{"compound": "palladium monosilicide", "space_group": "Pnma, #62", "method": "DFT (PBEsol)", "remark": "not checked against measurements", "Schottky defect formation energy per formula unit (defects far apart) [eV]": 1.90, "antisite pair formation energy (defects far apart) [eV]": 3.25, "Pd Frenkel pair formation energy (defects far apart) [eV]": 2.98, "Si Frenkel pair formation energy (defects far apart) [eV]": 4.18}
{"compound": "intermetallic Al5W", "space_group": "P6322, #182", "method": "RPBE", "remark": "not checked against measurements", "Schottky defect formation energy per formula unit (defects far apart) [eV]": 8.25, "antisite pair formation energy (defects far apart) [eV]": 2.94, "Al Frenkel pair formation energy (defects far apart) [eV]": 5.61}
{"compound": "tantalum trialuminide", "space_group": "I4/mmm, #139", "system": "D0_22 structure", "method": "RPBE", "remark": "not checked against measurements", "Schottky defect formation energy per formula unit (defects far apart) [eV]": 5.19, "antisite pair formation energy (defects far apart) [eV]": 3.33, "Al Frenkel pair formation energy (defects far apart) [eV]": 5.27, "Ta Frenkel pair formation energy (defects far apart) [eV]": 7.58}
{"compound": "Al3Ni", "space_group": "Pnma", "method": "DFT (PBEsol)", "remark": "not checked against measurements", "Schottky defect formation energy per formula unit (defects far apart) [eV]": 5.82, "antisite pair formation energy (defects far apart) [eV]": 2.66, "Al Frenkel pair formation energy (defects far apart) [eV]": 4.00, "Ni Frenkel pair formation energy (defects far apart) [eV]": 2.21}
{"compound": "intermetallic CuAl", "space_group": "C2/m, #12", "system": "unit cell angle β = 125°", "method": "DFT (PBEsol)", "remark": "not checked against measurements", "Schottky defect formation energy per formula unit (defects far apart) [eV]": 1.40, "antisite pair formation energy (defects far apart) [eV]": 0.91, "Cu Frenkel pair formation energy (defects far apart) [eV]": 0.92, "Al Frenkel pair formation energy (defects far apart) [eV]": 2.57}
{"compound": "Al2Y", "space_group": "Fd-3m", "method": "RPBE", "remark": "not checked against measurements", "Schottky defect formation energy per formula unit (defects far apart) [eV]": 4.65, "antisite pair formation energy (defects far apart) [eV]": 3.35, "Al Frenkel pair formation energy (defects far apart) [eV]": 5.11, "Y Frenkel pair formation energy (defects far apart) [eV]": 7.60}
{"compound": "intermetallic Al3Y", "space_group": "P63/mmc, #194", "method": "DFT (PBEsol)", "remark": "not checked against measurements", "Schottky defect formation energy per formula unit (defects far apart) [eV]": 6.70, "antisite pair formation energy (defects far apart) [eV]": 4.10, "Al Frenkel pair formation energy (defects far apart) [eV]": 4.88, "Y Frenkel pair formation energy (defects far apart) [eV]": 6.53}
{"compound": "rhodium aluminide", "space_group": "Pm-3m, #221", "method": "DFT (PBEsol)", "remark": "not checked against measurements", "Schottky defect formation energy per formula unit (defects far apart) [eV]": 1.87, "antisite pair formation energy (defects far apart) [eV]": 5.38, "Rh Frenkel pair formation energy (defects far apart) [eV]": 8.10, "Al Frenkel pair formation energy (defects far apart) [eV]": 8.73}
{"compound": "OsAl", "space_group": "Pm-3m", "method": "RPBE", "remark": "not checked against measurements; uses lower magnetic states in which it wasn't relaxed", "Schottky defect formation energy per formula unit (defects far apart) [eV]": 4.51, "antisite pair formation energy (defects far apart) [eV]": 2.05, "Os Frenkel pair formation energy (defects far apart) [eV]": 7.10, "Al Frenkel pair formation energy (defects far apart) [eV]": 8.69}
{"compound": "NiAl", "space_group": "Pm-3m", "method": "RPBE", "remark": "not checked against measurements", "Schottky defect formation energy per formula unit (defects far apart) [eV]": 2.16, "antisite pair formation energy (defects far apart) [eV]": 2.59, "Ni Frenkel pair formation energy (defects far apart) [eV]": 4.21, "Al Frenkel pair formation energy (defects far apart) [eV]": 6.76}
{"compound": "nickel disilicide", "space_group": "Fm-3m, #225", "method": "RPBE", "remark": "not checked against measurements; which defect holds an off-stoichiometry is unsure", "Schottky defect formation energy per formula unit (defects far apart) [eV]": 2.08, "antisite pair formation energy (defects far apart) [eV]": 1.86, "Ni Frenkel pair formation energy (defects far apart) [eV]": 2.95, "Si Frenkel pair formation energy (defects far apart) [eV]": 4.00}
{"compound": "OsSi", "space_group": "Pm-3m", "method": "DFT (PBEsol)", "remark": "not checked against measurements; uses lower magnetic states in which it wasn't relaxed", "Schottky defect formation energy per formula unit (defects far apart) [eV]": 2.38, "antisite pair formation energy (defects far apart) [eV]": 6.90, "Os Frenkel pair formation energy (defects far apart) [eV]": 9.79, "Si Frenkel pair formation energy (defects far apart) [eV]": 7.93}
{"compound": "rhodium monosilicide", "space_group": "P213, #198", "method": "DFT (PBEsol)", "remark": "not checked against measurements", "Schottky defect formation energy per formula unit (defects far apart) [eV]": 2.63, "antisite pair formation energy (defects far apart) [eV]": 5.79, "Rh Frenkel pair formation energy (defects far apart) [eV]": 5.58, "Si Frenkel pair formation energy (defects far apart) [eV]": 7.04}
{"compound": "intermetallic Al2Ca", "space_group": "Fd-3m, #227", "method": "RPBE", "remark": "not checked against measurements", "Schottky defect formation energy per formula unit (defects far apart) [eV]": 3.73, "antisite pair formation energy (defects far apart) [eV]": 2.88, "Al Frenkel pair formation energy (defects far apart) [eV]": 3.96, "Ca Frenkel pair formation energy (defects far apart) [eV]": 6.22}
{"compound": "HfAl", "space_group": "Cmcm", "method": "RPBE", "remark": "not checked against measurements", "Schottky defect formation energy per formula unit (defects far apart) [eV]": 4.71, "antisite pair formation energy (defects far apart) [eV]": 2.38, "Hf Frenkel pair formation energy (defects far apart) [eV]": 6.79, "Al Frenkel pair formation energy (defects far apart) [eV]": 5.05}
{"compound": "Rh2Si", "space_group": "Pnma", "method": "r2SCAN meta-GGA", "remark": "not checked against measurements", "Schottky defect formation energy per formula unit (defects far apart) [eV]": 4.24, "antisite pair formation energy (defects far apart) [eV]": 4.14, "Rh Frenkel pair formation energy (defects far apart) [eV]": 5.54, "Si Frenkel pair formation energy (defects far apart) [eV]": 5.41}